## hydroxylated α-Al₂O₃(0001) slab carrying 15.3 bridging OH groups per square nanometer of surface, C atom (in a molecule with no bond to the surface; bonded to 3 H and N; one of 6 alike) of intact adsorbed ZrCp(NMe2)3, θ = 0.73 nm⁻²
r2SCAN+rVV10 results
shortest C–H bond: 1.09 Å
max. C-H bond distance: 1.10 Å
length of the C–N bond: 1.46 Å
Δz above the uppermost heavy atom of the adsorbate-free surface: 3.0 Å

## amorphous SiO2 with 4.1 F per nm², C atom (bonded to 2 H, N and C; C-N 1.46 Å, C-C 1.52 Å; one of 7 alike) of intact adsorbed Hf(NEt2)4, coverage 0.69 per nm²
r2SCAN+rVV10 results
remark: one small patch, and a learned potential made the glass; the surface is metastable, as it has a lower form
shortest C–H bond: 1.09 Å
max. C-H bond distance: 1.10 Å
Δz above the uppermost heavy atom of the adsorbate-free surface: 2.5 Å

## clean Mo(110) surface, C atom (bonded to 3 H and N; one of 6 alike) of intact adsorbed Al(NMe2)3, θ = 0.89 nm⁻²
r2SCAN+rVV10 results
shortest C–H bond: 1.09 Å
max. C-H bond distance: 1.10 Å
length of the C–N bond: 1.47 Å
Δz above the uppermost heavy atom of the adsorbate-free surface: 3.1 Å

## bare W(110), C atom (in C8H21N2Si; bonded to 2 H, N and C; C-N 1.46 Å, C-C 1.52 Å; one of 2 alike) of reacted SiH2(NEt2)2 (split into C8H21N2Si (on W) and H (on W)), coverage 0.67 per nm²
r2SCAN+rVV10 results
remark: other products may be lower
shortest C–H bond: 1.09 Å
max. C-H bond distance: 1.10 Å
Δz above the uppermost heavy atom of the adsorbate-free surface: 4.3 Å